C2 O4 Pb1 [P-1], atomically thin sheet, 1-layer slab | HSE06@PBE | theoretical direct band gap: 4.596 eV
(11-20)-oriented ordered Cd₀.₅Hg₀.₅S₀.₅Te₀.₅ surface [P3m1], thickness t = 4.4 Å | r2SCAN+D3(BJ) | theoretical direct band gap: 2.162 eV